[DFT (LDA)] Al4B4N7As [No. 25] (remark: doubtful): average electron effective mass = 1.35 mₑ
[DFT (PBE)] In3Ga [Cmmm], -3% biaxial strain in the (100) plane: theoretical band gap = 0.00 eV